Calculated properties

| Compound | Symmetry | System | Functional | Remark | Result | experimental value |
|---|---|---|---|---|---|---|
| half-Heusler LiMgBi | F-43m | - | PBEsol | - | unit cell dimension a 6.747 Å; theoretical density 5.195 g cm⁻³; average nearest-neighbor distance 2.922 Å | a = 6.76 Å (antifluorite type) |
| Hg₂Pb₄S₃Se₃ | C2/m | - | r2SCAN | - | volume per atom 26.1 Å^3/atom | - |
| Hg₂Se₃TeZn₂ | C2 | - | r2SCAN | - | calculated minimum direct band gap 0.401 eV | - |
| MgTi | Cmme | - | PBEsol | - | N(E) within ~0.2 eV of E_F 0.590 states/eV per atom; average v_F 3.024 10⁵ m/s; Drude ħω_p (rms average over x, y and z) 3.539 eV; mean ρ_0 × λ over crystal directions 19.16 10⁻¹⁶ Ω m² | - |
| CsMnO₄Rb₂ | I4̄ | on the lattice of CsRb2ReO4 | PBEsol | - | lowest optical phonon frequency at Γ (imaginary shown as negative) -106.6 cm-1 | - |
| AlCoIrZr | F4̄3m | +2.4% biaxial strain in the (001) plane, other dimensions held | SCAN | - | calculated E_gap 0.00 eV | - |
| Mg₄O₃Te | P6₃mc | - | PBEsol | - | highest phonon frequency at q = 0 for the cell used in the calculation 519.1 cm-1 | - |
| TiNbGaAl | Pmmm | - | HSE06 | - | volume per atom 16.0 Å^3/atom | - |
| Al₃Bi₂GaSb₂ | Fmm2 | -3% uniaxial strain along [010], other dimensions held | r2SCAN | - | lowest optical phonon frequency at Γ (imaginary shown as negative) 51.10 cm-1 | - |
| CdHgSeTe | Pm | - | HSE06 | - | calculated E_gap 0.51 eV | - |
| CaZn3O4 | Amm2 | - | M08-SO | - | calculated E_gap 5.30 eV | - |
| CoNiZr₂ | P2₁/m | at 4 GPa | HISS | - | calculated E_gap 0.00 eV | - |
| W2RuNi | Pmm2 | -1% uniaxial strain along [001] | AM05 | - | volume per atom 13.7 Å^3/atom | - |
| PdSiZr | P6̄2m | - | PBEsol+DMFT | - | largest long-lived d-shell local moment in the paramagnetic state 0.006 μB; maximum equal-time d-shell moment 0.793 μB; quasiparticle mass enhancement 1/Z 1.009 | - |
| CsH₂K | R3m | - | HSE06 | - | lowest optical phonon frequency at Γ (imaginary shown as negative) 52.21 cm-1 | - |
| AlP₃SiSr | P2₁ | - | r2SCAN | - | enthalpy of formation -0.73 eV/atom | - |
| In3GaP3Sb | Cm | - | MVS | - | average electron effective mass 0.13 m₀ | - |
| HfO₃Zn | R3c | - | PBEsol | - | lowest optical phonon frequency at Γ (imaginary shown as negative) 78.72 cm-1; average high-frequency dielectric constant 4.831; n_∞ (orientational average) 2.198; birefringence n_∥ − n_⊥ relative to the optic axis -0.032 | - |
| AsGaO₃ | R3m | - | PBEsol | - | volume per atom 12.4 Å^3/atom | - |
| Au₄InSn₃ | Pmm2 | - | WC | - | N(E) within ~0.2 eV of E_F 0.333 states/eV per atom | - |
| Al₂BaPtZn | I4mm | - | r2SCAN | - | enthalpy of formation -0.62 eV/atom | - |
| Cd₆SeTe₅ | Cm | - | bond-order (force field) | - | bulk modulus B_0 39 GPa | - |
| FePtRe | P3m1 | - | r2SCAN+SOC | not the ground state | N(E) within ~0.2 eV of E_F 1.030 states/eV per atom; maximum site-projected spin moment 2.614 μB; maximum absolute m_orb over all atomic sites 0.062 μB | - |
| zinc monoxide (ZnO) | P3m1 | +1.2% biaxial strain in the (0001) plane | HSE06 | - | lowest optical phonon frequency at Γ (imaginary shown as negative) 61.99 cm-1 | - |